First-principles data

monocation [Cd(C6H4N3)(H2O)5]⁺ in water solution, octahedral, singlet, ligand bound by 1 ring N; ligand, in any protonation state: benzotriazole
functional: B3LYP-D4/C-PCM with 12 explicit outer waters
⟨r(Cd–N_ring)⟩: 2.254 Å
mean Cd–O(aqua) distance: 2.383 Å
number of hydrogen bonds donated to outer-sphere water molecules: 9
hydrogen-bond number NHB (donor: outer waters, acceptor: solute): 4